First-principles data

Formula	System	Theory	Remark	Common logarithm of the forward rate coefficient in s⁻¹, with zero-point correction, at 125 °C	Common logarithm of the forward rate coefficient in s⁻¹, with zero-point correction, at 400 °C	log10 of the ZPE-corrected reverse rate constant in s⁻¹ at 125 °C	log10 of the ZPE-corrected reverse rate constant in s⁻¹ at 400 °C
Si dangling bond (three O back bonds) near the interface of SiO₂ with the polar faces of 4H-SiC	4.6 Å into the amorphous SiO2 from interface 1, the Si face, (0001), of 4H-SiC against SiO2, total charge 0, reaction: Si-H → bare Si + H on a nearby anion	r2SCAN + transition-state theory with a kT/h prefactor	one path at one site in one model; the same calculation in HSE06 missed its lab check	-32.2	-13.5	-1.1	4.9